{"formula": "Al1 Ba1 Cu2", "sg": "R-3m", "case": "+1.5% uniaxial strain along [0001]", "xc": "PET-MAD-S 1.6 (machine-learned potential)", "elastic strain energy [meV per atom]": 1.033, "σ_uniaxial (tensile > 0) [GPa]": 1.036}
{"formula": "Cu2 Mg2 P4 Sr3", "sg": "P-3m1", "xc": "PET-OMAD-S (machine-learned potential)", "bulk modulus K [GPa]": 61}
{"formula": "SrGa6", "sg": "P4/mmm", "xc": "PET-MAD-S 1.6 (machine-learned potential)", "volume per atom [Å^3/atom]": 20.8}
{"formula": "Al2 Au2 Se3 Te1", "sg": "C2", "xc": "PET-MAD-S 1.6 (machine-learned potential)", "remark": "without LO-TO splitting", "highest optical phonon frequency at Γ [1/cm]": 363}